zinc-blende GaP (space group F-43m), P on Ga's site, charge -1, spin 1/2, about C3v symmetry, nucleus: P with 1 P at 2.29 Å and 3 Ga at 2.35 to 2.36 Å, 2.29 Å from the atom with the most spin, mean of 3 alike by DD-PBE0 on HSE06 geometries => net spin on the atom (in its Voronoi cell) 0.127 electrons
zinc-blende SiC, Fe at the Si position, 3C polytype, charge +2, spin 1, about Td symmetry, nucleus: Fe with 4 C at 1.91 Å, part of the defect and with the most spin by DD-PBE0 on HSE06 geometries (remark: may be spin-contaminated) => net spin on the atom (in its Voronoi cell) 2.450 electrons
diamond cubic Si (space group Fd-3m, No. 227), substitutional Te next to substitutional Te, charge +1, spin 1/2, about C3v symmetry, nucleus: Si with 3 Si at 2.33 to 2.34 Å and 1 Te at 2.57 Å, with the most spin, mean of 3 alike by HSE06 hybrid DFT (remark: probably depends on the cell's size) => net spin on the atom (in its Voronoi cell) 0.085 electrons, net s spin on the atom (in its PAW sphere) 0.002 electrons, net p spin on the atom (in its PAW sphere) 0.028 electrons
HfO2 (space group Pca2_1, No. 29), C at the O position next to La at the Hf position, charge 0, spin 1/2, on the O site with 4 Hf at a mean 2.18 Å, about C1 symmetry, nucleus: La with 7 O at 2.28 to 2.77 Å and 1 C at 2.58 Å, part of the defect, 2.58 Å from the atom with the most spin by r²SCAN on HSE06 geometries (remark: the electron may be partly the host's own) => net spin on the atom (in its Voronoi cell) 0.016 electrons
HfZrO4 (space group Pc), Y on Hf's site next to interstitial H, polar orthorhombic phase, Hf and Zr in alternate (001) planes, charge -1, spin 1/2, about C1 symmetry, nucleus: Hf with 7 O at 2.06 to 2.20 Å, 3.38 Å from the atom with the most spin by DD-PBE0 on HSE06 geometries (remark: this charge is never the stable one) => net spin on the atom (in its Voronoi cell) 0.043 electrons
rutile SnO2, Ga at the Sn position next to In at the Sn position, charge -1, spin 1/2, about Cs symmetry, nucleus: Sn with 6 O at 2.04 to 2.07 Å, 4.78 Å from the atom with the most spin by PBEsol on HSE06 geometries => net spin on the atom (in its Voronoi cell) -0.001 electrons
zinc-blende GaAs, interstitial W atom, charge +1, spin 1/2, about C3v symmetry, nucleus: Ga with 4 As at 2.44 to 2.48 Å, 4.68 Å from the atom with the most spin, mean of 6 alike by r²SCAN on HSE06 geometries => net spin on the atom (in its Voronoi cell) 0.000 electrons
alpha-quartz SiO2, Tc at the Si position, charge +1, spin 1, about C2 symmetry, nucleus: Si with 4 O at 1.59 to 1.67 Å, 3.21 Å from the atom with the most spin, mean of 2 alike by DD-PBE0 on HSE06 geometries => net spin on the atom (in its Voronoi cell) 0.006 electrons
Si2N2O (space group Cmc2_1, No. 36), B at the Si position next to P at the Si position, charge +1, spin 1/2, about C1 symmetry, nucleus: Si with 1 O at 1.61 Å and 3 N at 1.70 to 1.82 Å, 1.82 Å from the atom with the most spin by DD-PBE0 on HSE06 geometries (remark: not fully relaxed) => net spin on the atom (in its Voronoi cell) -0.004 electrons
ZB InP, Fe at the In position, charge -1, spin 2, about D2d symmetry, nucleus: P with 1 Fe at 2.43 Å and 3 In at 2.54 to 2.55 Å, 2.43 Å from the atom with the most spin, mean of 4 alike by DD-PBE0 on HSE06 geometries => net spin on the atom (in its Voronoi cell) 0.048 electrons
2H-AlN, Ge at the Al position next to Zr at the Al position, charge +1, spin 1/2, about Cs symmetry, nucleus: Zr with 5 N at 2.04 to 2.71 Å, part of the defect and with the most spin by HSE06 hybrid DFT (remark: this charge is never the stable one) => net spin on the atom (in its Voronoi cell) 0.605 electrons, net s spin on the atom (in its PAW sphere) 0.042 electrons, net p spin on the atom (in its PAW sphere) -0.001 electrons, net d spin on the atom (in its PAW sphere) 0.412 electrons, net f spin on the atom (in its PAW sphere) 0.001 electrons
HfSiO4 (space group I41/amd), P on Si's site next to Ti on Hf's site, charge -1, spin 1, about Cs symmetry, nucleus: Ti with 7 O at 2.13 to 2.46 Å, part of the defect and with the most spin by PBEsol on HSE06 geometries => net spin on the atom (in its Voronoi cell) 1.589 electrons